Calculated properties

Task: estimate the OFR2 result for Pt2Au3 (R-3m) (+1% biaxial strain in the (0001) plane).
Answer: density of states within about 0.2 eV of the Fermi level 0.463 states/eV per atom, energy relative to the unstrained cell 2.760 meV/atom and mean in-plane stress, positive in tension 2.458 GPa

Q: What does OFR2 give for Zr$_2$S (P6$_3$/mmc) (+1.5% uniaxial deformation along [0001], cell otherwise fixed)?
A: The density of states within about 0.2 eV of the Fermi level is 0.463 states/eV per atom, the energy relative to the unstrained cell is 3.636 meV/atom and the uniaxial stress, positive in tension is 3.873 GPa.

Q: What does PBEsol give for VMoSi2C4 (P3m1) (on the lattice of WMoSi2C4)?
A: The density of states within about 0.2 eV of the Fermi level is 0.398 states/eV per atom.

Task: estimate the rev-vdW-DF2 result for CaAgMgSi$_2$ (I-4m2).
Answer: density of states within about 0.2 eV of the Fermi level 0.194 states/eV per atom

Task: estimate the HSE06 result for ZnAg (P-3m1).
Answer: density of states within about 0.2 eV of the Fermi level 0.208 states/eV per atom and mean Fermi velocity 10.13 10⁵ m/s

Q: What does r2SCAN give for ZrC (P6/mmm)?
A: The density of states within about 0.2 eV of the Fermi level is 0.448 states/eV per atom, the Drude plasma energy (mean over directions) is 4.849 eV, the Drude plasma energy (in the basal plane) is 5.016 eV, the Drude plasma energy (along c) is 4.496 eV, the resistivity times mean free path, ρλ (mean over directions) is 12.31 10⁻¹⁶ Ω m² and the resistivity times mean free path, ρλ (in the basal plane) is 11.82 10⁻¹⁶ Ω m².

Q: What does SCAN+rVV10 give for B$_4$AlSb$_3$As$_2$ (Imm2) (+2.25% uniaxial deformation along [001], cell otherwise fixed)?
A: The density of states within about 0.2 eV of the Fermi level is 0.066 states/eV per atom.

Task: estimate the WC result for TiNi$_5$Sb (P4/mmm) (keeping the TiPd$_5$Sb lattice).
Answer: density of states within about 0.2 eV of the Fermi level 0.621 states/eV per atom

Task: estimate the PBEsol result for Sc$_2$AsSe (P4/mmm).
Answer: density of states within about 0.2 eV of the Fermi level 0.389 states/eV per atom, mean Fermi velocity 6.287 10⁵ m/s, shear modulus (Hill average) 58.78 GPa, Young's modulus (Hill average) 145.7 GPa, elastic constant C11 165.4 GPa and elastic constant C12 85.53 GPa

Task: estimate the HSE06 result for V$_2$GaC (P6$_3$/mmc) (under biaxial strain of +3% in the (0001) plane, other dimensions fixed).
Answer: density of states within about 0.2 eV of the Fermi level 0.444 states/eV per atom, energy relative to the unstrained cell 28.51 meV/atom and mean in-plane stress, positive in tension 11.74 GPa

Q: What does PBEsol give for VMoN (P31m)?
A: The density of states within about 0.2 eV of the Fermi level is 0.773 states/eV per atom.

Q: What does mBEEF give for Ti$_3$Ir$_2$Pt (P4/mmm) (+2.4% (001) biaxial strain)?
A: The density of states within about 0.2 eV of the Fermi level is 1.000 states/eV per atom, the energy relative to the unstrained cell is 16.87 meV/atom and the mean in-plane stress, positive in tension is 6.546 GPa.

Q: What does PBEsol give for Rb$_2$HgF$_5$ (P4/mmm)?
A: The density of states within about 0.2 eV of the Fermi level is 0.708 states/eV per atom, the elastic constant C11 is 24.92 GPa, the elastic constant C12 is 5.39 GPa, the elastic constant C13 is 14.44 GPa, the elastic constant C33 is 48.77 GPa and the elastic constant C44 is 0.16 GPa.

Task: estimate the r2SCAN result for Y$_3$Ru$_2$Zn (P4/mmm).
Answer: density of states within about 0.2 eV of the Fermi level 0.644 states/eV per atom, Drude plasma energy (mean over directions) 5.069 eV, Drude plasma energy (in the basal plane) 5.356 eV, Drude plasma energy (along c) 4.439 eV, resistivity times mean free path, ρλ (mean over directions) 11.34 10⁻¹⁶ Ω m² and resistivity times mean free path, ρλ (in the basal plane) 9.988 10⁻¹⁶ Ω m²

Task: estimate the AM05 result for Hf$_2$S (P6$_3$/mmc) (uniaxially strained by +2.4% along [11-20]).
Answer: density of states within about 0.2 eV of the Fermi level 0.432 states/eV per atom, energy relative to the unstrained cell 4.733 meV/atom and uniaxial stress, positive in tension 3.548 GPa

Q: What does PBEsol give for Sc2Zn4AlGa3 (C222)?
A: The density of states within about 0.2 eV of the Fermi level is 0.252 states/eV per atom, the shear modulus (Hill average) is 46.32 GPa, the Young's modulus (Hill average) is 118.7 GPa, the Poisson's ratio (Hill average) is 0.281, the longitudinal speed of sound in a polycrystal is 5.088 km/s and the transverse speed of sound in a polycrystal is 2.808 km/s.